HSE06 ΔSCF on r2SCAN geometries run on amorphous In-Ga oxide (In:Ga = 1:5), Ga atom (with a share of the trapped electrons; neighbours O at 1.89, 1.94 and 1.95 Å; nearest metal In at 2.62 Å; 2.57 Å from the defect) at interstitial H (charge -1; as a hydroxyl; nearest metals In at 2.5 Å, Ga at 2.6 Å, Ga at 2.6 Å, In at 3.0 Å and Ga at 3.2 Å) (remark: not checked against measurements; a learned potential made the glass; metals trap two of the electrons, and in HSE06 such forms are almost never as stable as charge +1; without the cell's charged background, about 0.2 eV higher per unit of positive charge) finished: Ga 2p XPS binding energy shift vs. the mean over Ga atoms in the defect-free film = -0.42 eV